formula, space group, system, functional, unit-cell edge length a [Å], c-axis lattice parameter [Å], mean dopant-site bond length (CN = 8) [Å], volume change per atom [%]
In₃Cu₂Co₂Sb₃, No. 156, "substitutional gallium impurity at the cobalt site (next to 1 Cu, 1 In and 6 Sb), 1 out of 6", r2SCAN, 4.229, 12.85, 2.846, 3.089